[DFT (PBE)] In₃Al₂P₅ (No. 8), V_Al× (site 1 of 2), simulation box of 30 atoms (remark: doubtful: the moment doesn't fit the electron count, so bands are partly filled on this k-mesh): net magnetic moment of the simulation cell (spin only) = 1.297 μB, maximum local spin moment = 0.204 μB
[DFT (PBEsol)] rocksalt KCl, (0 0 1)-oriented surface, d_slab = 6.2 Å: valence band maximum below the vacuum level = 6.25 eV; vs observed: KCl (Fm-3m): ionisation energy 8.72 eV (photoelectric threshold)
[r2SCAN meta-GGA] AuAg₁₂In₃ (No. 47): N(E) within ~0.4 eV of EF = 0.281 states/eV per atom
[DFT (PBE)] ScAlN₂ (No. 12), V_N×, in-plane biaxial strain of +1%, (112̄0) orientation (pseudocubic {110}), 36-atom simulation cell, elemental phases as reference: defect formation energy = 3.58 eV
[PET-OMAD-S (machine-learned potential)] CaCuP (No. 194), V_P×, vs. pure elements, 24 atoms/cell: defect formation energy = 3.79 eV
[DFT (PBEsol)] Nb₄CrN₅ (No. 139) (remark: not the ground state): average volume per atom = 10.2 Å³ per atom
[r2SCAN meta-GGA] LaNi₂As₂ (No. 139), (1 0 1)-oriented surface, d_slab = 11.4 Å: average nearest-neighbor distance ⟨dNN⟩ = 2.456 Å, slab thickness between the outermost nuclei = 10.46 Å, min. internuclear distance = 2.261 Å
[DFT (PBE)] ZrO₂ (No. 137): highest Γ-point phonon frequency of the simulation cell = 680.0 cm^-1
[DFT (PBE)] GeSi₅ (No. 12): unit-cell parameter a = 6.751 Å, b lattice parameter = 11.69 Å, lattice constant c = 6.750 Å, density = 2.817 g cm⁻³, average nearest-neighbor distance ⟨dNN⟩ = 2.375 Å, angle β between the conventional lattice vectors a and c = 109.5 deg
[TPSS] B20 RuGe (No. 198), (0 0 1)-oriented surface, d_slab = 9.8 Å: vacuum work function = 4.51 eV
[DFT (PBEsol)] Ag₂FeNi₃O₈ (No. 166): density = 6.566 g cm⁻³, average nearest-neighbor distance ⟨dNN⟩ = 1.938 Å, unit-cell parameter a = 6.002 Å, lattice constant c = 14.00 Å, average distance from Ag to its 4 nearest neighbors = 2.129 Å
[r2SCAN meta-GGA] LiCoF₄ (No. 14), (0 1 0)-oriented surface, d_slab = 4.8 Å (remark: not the ground state): surface energy = 0.53 J/m²